Relaxed structures from a DFT study of a Si vacancy near the interface of Al2O3 on 4H-SiC(0001)

They can include metastable forms and reference structures, such as a clean host or a free molecule. Learned potentials proposed many of the starting structures, and made any amorphous part.

A periodic cell (Al100C150H8O162Si149, charge +1, net moment 1 μB), relaxed in HSE06:
569
Lattice="10.6706 11.0892 0 -11.5242 11.0892 0 0.2194 0.2714 24.2736" pbc="T T T"
C -3.359 11.877 0.129
C 7.739 11.878 0.129
C -0.783 3.074 0.229
C -3.795 3.738 0.221
C -4.623 6.647 0.234
C 0.425 8.2 0.207
C -5.521 9.619 0.192
C 5.576 9.618 0.179
C -1.21 14.163 0.228
C -4.221 14.827 0.212
C -7.253 15.515 0.163
C 3.844 15.518 0.188
C -5.045 17.737 0.209
C 0 19.289 0.212
C 0.045 0.083 0.296
C -7.678 7.508 0.286
C 3.42 7.507 0.256
C -2.43 8.903 0.261
C -8.52 10.471 0.278
C 2.577 10.47 0.269
C -0.382 11.171 0.292
C -6.361 12.597 0.32
C 4.736 12.598 0.325
C -2.855 19.994 0.253
C 2.204 2.328 0.372
C 1.28 5.227 0.365
C -1.647 5.97 0.435
C 1.778 13.416 0.378
C 0.853 16.315 0.373
C -2.073 17.059 0.43
Si 4.729 6.182 0.729
Si -2.502 2.512 0.797
Si -6.369 6.182 0.776
Si -4.213 8.393 0.801
Si 6.885 8.391 0.782
Si -5.05 11.347 0.811
Si 6.047 11.344 0.806
Si -2.929 13.602 0.794
Si -5.928 14.352 0.836
Si 0.449 1.834 0.888
Si -3.376 5.44 0.91
Si 1.695 7.007 0.856
Si -7.187 9.202 0.91
Si 3.91 9.198 0.893
Si -10.234 9.891 0.887
Si 0.864 9.89 0.883
Si -2.108 10.672 0.86
Si 8.989 10.672 0.86
Si 0.021 12.92 0.886
Si 5.17 14.35 0.852
Si -3.804 16.531 0.894
Si 1.266 18.095 0.872
Si 2.628 4.048 0.994
Si -1.191 7.691 0.993
Si 3.053 12.149 0.989
Si -8.045 12.153 0.987
Si 2.198 15.134 1.008
Si -1.62 18.781 0.988
Si -0.4 4.732 1.057
Si -0.83 15.82 1.059
C 4.726 6.219 2.645
C -2.506 2.514 2.731
C -6.369 6.217 2.713
C -4.196 8.434 2.722
C 6.896 8.427 2.705
C -5.064 11.386 2.733
C 6.033 11.374 2.728
C -2.937 13.608 2.728
C -5.934 14.359 2.745
C 0.485 1.801 2.786
C 2.614 4.024 2.844
C -3.371 5.464 2.797
C 1.749 6.961 2.767
C -7.214 9.2 2.785
C 3.882 9.191 2.769
C -10.191 9.919 2.78
C 0.907 9.917 2.777
C -2.083 10.663 2.76
C 9.011 10.659 2.762
C -8.06 12.143 2.832
C 3.039 12.132 2.835
C 0.054 12.885 2.782
C 5.167 14.349 2.758
C -3.807 16.557 2.783
C 1.314 18.048 2.78
C -1.652 18.789 2.845
C -0.383 4.736 2.889
C -1.217 7.698 2.85
C 2.18 15.104 2.856
C -0.822 15.823 2.892
Si 5.173 7.917 3.321
Si -1.236 1.296 3.395
Si -2.105 4.228 3.435
Si -5.086 4.988 3.391
Si 3.064 5.762 3.383
Si -2.939 7.198 3.41
Si -5.917 7.941 3.361
Si -8.918 8.684 3.412
Si 2.18 8.683 3.402
Si -0.804 9.435 3.417
Si 7.302 10.145 3.373
Si -3.79 10.161 3.379
Si -6.761 10.906 3.415
Si 4.338 10.889 3.411
Si -9.776 11.641 3.419
Si 1.32 11.639 3.418
Si -1.667 12.389 3.394
Si -4.646 13.124 3.363
Si 6.457 13.106 3.367
Si -7.619 13.875 3.428
Si 3.478 13.865 3.438
Si -2.549 15.322 3.43
Si -5.534 16.098 3.353
Si 2.612 16.839 3.418
Si -3.374 18.286 3.397
Si -1.233 20.523 3.417
Si 0.912 3.512 3.461
Si 0.068 6.47 3.459
Si 0.47 14.593 3.463
Si -0.376 17.561 3.461
C -1.23 1.294 5.298
C 0.95 3.536 5.34
C -2.083 4.241 5.322
C 3.259 5.803 5.303
C 0.113 6.461 5.339
C -2.926 7.208 5.303
C 5.12 7.727 5.261
C -5.919 7.943 5.272
C -8.913 8.681 5.306
C 2.183 8.682 5.299
C -0.801 9.438 5.306
C 7.275 10.113 5.28
C -3.798 10.177 5.281
C 4.33 10.842 5.303
C -6.777 10.908 5.302
C -9.768 11.642 5.308
C 1.324 11.637 5.308
C -1.671 12.397 5.297
C 6.449 13.1 5.277
C -4.672 13.171 5.278
C 3.468 13.842 5.322
C -7.627 13.865 5.314
C 0.461 14.598 5.339
C -2.578 15.352 5.321
C 5.592 16.076 5.29
C -5.67 16.241 5.278
C 2.613 16.82 5.311
C -0.379 17.558 5.337
C -3.371 18.296 5.293
C -1.232 20.521 5.305
C 4.749 6.23 5.542
Si 0.49 1.792 5.933
Si 2.683 4.056 5.926
Si -0.363 4.742 5.944
Si -3.368 5.483 5.923
Si 1.844 6.957 5.933
Si -1.206 7.703 5.924
Si -4.217 8.445 5.915
Si 6.83 8.37 5.9
Si 3.902 9.09 5.908
Si -7.2 9.176 5.919
Si 0.906 9.912 5.928
Si 8.995 10.645 5.912
Si -2.092 10.667 5.917
Si -5.079 11.42 5.91
Si 6.024 11.37 5.911
Si -8.059 12.138 5.922
Si 3.041 12.103 5.922
Si 0.042 12.869 5.936
Si -2.966 13.623 5.925
Si 8.149 13.605 5.926
Si 5.181 14.348 5.918
Si -5.955 14.435 5.907
Si 2.182 15.089 5.937
Si -0.838 15.836 5.941
Si -3.877 16.608 5.907
Si 4.322 17.313 5.923
Si 1.332 18.046 5.943
Si -1.666 18.795 5.922
Si 0.478 21.003 5.928
C 0.487 1.789 7.817
C 2.646 4.049 7.823
C -0.374 4.739 7.826
C -3.361 5.49 7.804
C 1.809 6.93 7.828
C -1.214 7.703 7.801
C -4.222 8.446 7.802
C 6.826 8.403 7.801
C 3.912 9.115 7.816
C -7.208 9.182 7.814
C 0.916 9.896 7.813
C -2.09 10.664 7.802
C 8.993 10.652 7.799
C -5.084 11.413 7.796
C 6.016 11.375 7.798
C -8.059 12.148 7.806
C 3.043 12.11 7.806
C 0.051 12.863 7.819
C -2.962 13.617 7.816
C 8.143 13.608 7.814
C -5.926 14.426 7.807
C 5.182 14.355 7.806
C 2.183 15.086 7.822
C -0.83 15.828 7.824
C -3.846 16.586 7.802
C 4.32 17.315 7.812
C 1.328 18.038 7.827
C -1.672 18.796 7.801
C 0.481 20.996 7.812
Si -0.817 3.006 8.434
Si -1.657 5.988 8.443
Si -2.513 8.935 8.434
Si 8.568 8.924 8.436
Si -8.487 10.42 8.449
Si -0.373 11.13 8.434
Si -3.385 11.885 8.439
Si 7.709 11.88 8.437
Si 4.75 12.626 8.422
Si -6.357 12.655 8.424
Si -9.321 13.38 8.447
Si 1.766 13.356 8.444
Si -1.247 14.091 8.435
Si 3.897 15.586 8.437
Si -2.101 17.085 8.444
Si 0.044 19.268 8.448
Si -0.802 22.223 8.428
Si 4.324 4.523 8.511
Si 1.327 5.225 8.468
Si -4.639 6.716 8.45
Si 3.466 7.437 8.53
Si 0.49 8.176 8.452
Si -5.502 9.676 8.453
Si 5.594 9.662 8.464
Si 2.613 10.392 8.454
Si -4.216 14.871 8.464
Si 6.884 14.87 8.455
Si 0.894 16.313 8.458
Si -5.048 17.807 8.527
Si 3.036 18.543 8.452
C -0.83 2.99 10.311
C -1.644 6.006 10.312
C -4.636 6.711 10.332
C 0.487 8.161 10.341
C -2.524 8.942 10.309
C 8.563 8.941 10.311
C -0.366 11.114 10.316
C -3.407 11.875 10.333
C 7.689 11.876 10.33
C 4.749 12.644 10.292
C -6.349 12.656 10.293
C -1.256 14.075 10.312
C 3.899 15.582 10.33
C -2.079 17.095 10.311
C 3.024 18.539 10.347
C 0.049 19.255 10.338
C -0.799 22.21 10.309
C 1.324 5.208 10.371
C 3.459 7.442 10.395
C -5.514 9.663 10.357
C 5.585 9.66 10.364
C -8.49 10.433 10.352
C 2.613 10.42 10.355
C -9.325 13.381 10.353
C 1.772 13.369 10.352
C -4.203 14.894 10.377
C 6.894 14.893 10.369
C -7.196 15.592 10.376
C 0.894 16.296 10.364
C -5.072 17.797 10.373
Si 0.471 1.766 10.893
Si -0.421 4.727 10.941
Si -2.099 10.658 10.904
Si 8.996 10.664 10.901
Si 0.048 12.851 10.897
Si -2.967 13.592 10.902
Si 8.125 13.598 10.896
Si -5.895 14.355 10.94
Si 5.194 14.361 10.918
Si 2.198 15.095 10.944
Si -0.842 15.814 10.938
Si 4.334 17.315 10.938
Si 0.478 20.973 10.947
Si 2.611 4.007 10.967
Si -3.317 5.552 11.031
Si 4.761 6.226 11.005
Si 1.737 6.918 10.987
Si -1.245 7.726 10.957
Si -4.225 8.428 10.989
Si 6.873 8.444 11.01
Si -7.222 9.172 10.952
Si 3.883 9.182 10.975
Si 0.908 9.879 10.954
Si -5.122 11.388 10.975
Si 5.976 11.395 10.978
Si -8.036 12.162 10.958
Si 3.063 12.158 10.956
Si 1.322 18.013 10.964
Si -1.671 18.817 10.958
Si -3.734 16.629 11.05
H 0.503 1.72 12.367
H 0.074 12.807 12.37
H 4.306 17.288 12.428
O -0.533 4.661 12.521
H 4.744 6.201 12.491
O -2.022 10.738 12.536
O 9.075 10.739 12.533
O -0.973 15.751 12.517
O 2.775 4.02 12.64
O 1.826 6.875 12.642
O -1.351 7.904 12.607
O -4.187 8.298 12.586
O 6.908 8.299 12.602
O -7.342 9.266 12.601
O 3.772 9.273 12.617
O 0.892 9.672 12.594
O -5.352 11.444 12.602
O 5.752 11.444 12.605
O 3.207 12.25 12.63
O -7.89 12.255 12.631
O -3.089 13.534 12.56
O 8.01 13.53 12.555
O -5.912 14.285 12.604
O 5.188 14.284 12.588
O 2.357 15.111 12.624
O 1.405 17.968 12.624
O -1.783 18.994 12.606
O 0.458 20.769 12.587
O -3.108 5.727 12.655
O -3.542 16.82 12.667
Al -6.85 10.831 13.475
Al 4.249 10.848 13.483
Al -2.993 7.432 13.55
Al -7.509 13.988 13.569
Al 3.601 14.003 13.552
Al -3.41 18.527 13.559
Al -1.732 4.092 13.67
Al 1.996 8.487 13.692
Al -0.935 9.431 13.691
Al 9.139 12.131 13.748
Al 6.483 13.451 13.746
Al -2.153 15.167 13.676
Al 1.579 19.578 13.672
Al -1.353 20.528 13.686
Al -1.957 12.123 13.753
Al -4.615 13.449 13.759
Al 2.128 16.509 13.934
Al 2.549 5.414 13.956
O -0.766 2.611 14.132
O -1.187 13.691 14.132
O -0.617 11.11 14.405
O 10.484 11.12 14.399
O -3.355 3.773 14.579
O -2.404 8.906 14.612
O -8.38 10.144 14.59
O 2.712 10.138 14.599
O -3.565 12.113 14.6
O 7.532 12.117 14.598
O -6.383 13.037 14.637
O 4.71 13.036 14.627
O -3.777 14.86 14.586
O -2.822 20.001 14.612
O 3.931 4.388 14.737
O 2.871 7.08 14.731
O 3.51 15.482 14.726
O 2.447 18.172 14.721
O 0.469 8.769 14.779
O 0.048 19.863 14.77
Al 1.088 11.047 14.884
Al -10.004 11.052 14.878
O -9.495 12.768 14.875
O 1.597 12.757 14.887
O 1.261 4.546 14.966
O 0.841 15.634 14.954
Al 0.704 2.796 15.063
O -1.327 5.212 15.056
O -5.949 10.468 15.134
O 5.144 10.478 15.141
Al 0.282 13.884 15.064
O -1.748 16.294 15.056
O -3.464 6.819 15.235
O -3.88 17.911 15.238
Al -3.142 5.137 15.722
Al -3.559 16.228 15.723
Al -4.414 11.18 15.779
Al 6.684 11.189 15.78
Al 0.137 5.486 15.989
Al -0.28 16.572 15.982
Al -7.279 9.618 16.062
Al 3.816 9.62 16.068
Al -2.948 8.381 16.219
Al -6.781 12.466 16.25
Al 4.313 12.467 16.242
Al -3.369 19.479 16.221
Al -7.082 15.479 16.425
Al 4.015 15.482 16.415
Al 2.836 7.165 16.491
Al 2.41 18.254 16.48
O -0.138 2.39 16.639
O 0.971 6.891 16.625
Al 0.371 8.619 16.61
O -10.514 10.683 16.62
O 0.578 10.679 16.627
O -0.569 13.482 16.638
O 0.545 17.981 16.616
Al -0.052 19.71 16.599
O -6.574 8.01 16.825
O 4.523 8.01 16.825
O -8.793 8.885 16.837
O 2.304 8.886 16.849
O -5.295 15.463 16.758
O 5.803 15.464 16.754
O -3.733 10.013 16.896
O 7.367 10.019 16.893
O -5.12 12.472 16.891
O 5.973 12.478 16.889
O -7.628 11.122 17.021
O 3.466 11.125 17.025
O -7.473 13.86 17.14
O 3.622 13.863 17.132
O -1.816 19.555 17.15
O -1.395 8.459 17.152
O -2.211 5.067 17.319
O 3.25 5.534 17.267
O -2.634 16.162 17.319
O 2.824 16.624 17.26
Al 0.236 0.949 17.576
O 0.345 4.703 17.642
Al -0.196 12.041 17.575
O -0.076 15.793 17.637
O -3.809 7.447 17.711
Al -4.674 14.037 17.697
Al 6.423 14.039 17.698
O -4.234 18.543 17.71
Al -1.06 3.568 17.756
Al -1.485 14.662 17.756
Al -9.178 10.439 17.856
Al 1.916 10.447 17.858
O -2.993 13.721 18.094
O 8.104 13.717 18.093
Al -5.472 7.784 18.203
Al 5.627 7.785 18.202
Al 1.878 5.166 18.418
Al -2.462 6.477 18.362
O -9.676 12.182 18.386
O 1.417 12.19 18.383
Al 1.456 16.257 18.415
Al -2.885 17.574 18.36
O -1.444 11.227 18.546
O 9.657 11.222 18.544
O 0.577 9.063 18.625
Al -8.245 13.198 18.583
Al 2.851 13.203 18.577
O 0.156 20.158 18.623
Al -3.97 10.313 18.683
Al 7.125 10.314 18.681
O -5.548 9.481 18.892
O 5.545 9.486 18.884
Al -1.203 9.066 18.978
Al -1.625 20.166 18.974
O -0.46 2.606 19.232
O 2.374 3.551 19.206
O -0.889 13.704 19.235
O 1.95 14.644 19.205
O -8.391 9.98 19.34
O -1.285 7.239 19.423
O 2.692 9.999 19.351
Al -2.376 12.55 19.402
Al 8.722 12.545 19.401
O -5.362 14.55 19.361
O 5.734 14.552 19.362
O -1.705 18.334 19.419
O -5.74 6.462 19.517
O 5.36 6.46 19.511
O -4.153 11.902 19.549
O 6.945 11.901 19.548
O -6.922 12.272 19.482
O 4.173 12.279 19.48
O -2.905 9.307 19.619
O 8.192 9.308 19.613
O 1.692 6.432 19.684
Al -6.787 10.463 19.679
Al 4.306 10.469 19.671
O 1.27 17.52 19.684
O -2.969 5.513 19.769
Al 1.779 8.419 19.836
O -3.392 16.607 19.765
Al 1.353 19.51 19.842
Al -5.048 16.208 19.942
Al -4.626 5.119 19.951
Al 1.01 2.834 20.121
Al 0.585 13.927 20.119
Al -5.607 13.139 20.455
Al 5.487 13.142 20.458
O -7.728 8.12 20.628
O 3.38 8.13 20.599
Al -1.674 6.292 20.928
Al -2.092 17.385 20.922
O -0.892 9.697 20.975
O -1.317 20.79 20.966
Al -6.671 6.887 21.063
Al 4.423 6.89 21.055
O -10.01 12.455 21.054
O 1.086 12.459 21.055
O 0.673 4.176 21.197
O -1.913 12.247 21.206
O 9.187 12.247 21.205
O 0.254 15.267 21.2
Al 1.498 5.81 21.427
Al -2.586 9.189 21.418
Al 8.517 9.192 21.41
O -6.592 10.32 21.444
O 4.508 10.326 21.436
Al 1.08 16.899 21.43
O 1.367 9.081 21.521
Al -0.376 11.355 21.503
Al 10.724 11.352 21.505
O 0.94 20.187 21.527
O 3.417 5.471 21.604
O -7.111 13.639 21.608
O 3.989 13.645 21.614
O 2.995 16.559 21.614
O -0.081 6.842 21.736
O -2.821 7.4 21.718
O -0.498 17.934 21.734
O -3.239 18.495 21.709
O -4.655 5.147 21.788
O -4.323 13.429 21.792
O 6.774 13.429 21.794
O -5.076 16.236 21.778
O -5.374 7.872 21.864
O 5.725 7.874 21.85
O -1.856 4.695 22.022
Al 3.024 9.334 22.033
O -3.838 10.358 21.976
O 7.264 10.359 21.971
O -2.277 15.788 22.017
Al -8.073 9.326 22.052
Al -8.543 12.527 22.137
Al 2.555 12.533 22.136
Al -3.272 12.03 22.384
Al 7.827 12.031 22.383
Al -3.444 3.957 22.526
Al -0.015 8.529 22.525
Al -5.353 9.591 22.498
Al 5.747 9.593 22.486
Al -3.867 15.048 22.518
Al -0.437 19.617 22.529
Al -4.215 6.784 22.578
Al -7.591 15.149 22.612
Al 3.513 15.153 22.628
Al -4.635 17.875 22.557
Al -0.263 4.214 22.741
Al -0.686 15.307 22.742
O 2.755 10.962 23.044
O 3.525 8.061 23.124
O -1.746 9.142 23.137
O -8.34 10.96 23.053
O -2.166 20.236 23.131
O 2.605 2.811 23.191
O 1.222 5.26 23.228
O -7.566 8.06 23.151
O -11.143 11.443 23.157
O -0.046 11.435 23.154
O 2.184 13.902 23.198
O 0.796 16.352 23.234
H -6.168 12.859 23.5
H 4.929 12.865 23.505
H -1.376 6.289 23.62
H -1.797 17.377 23.616
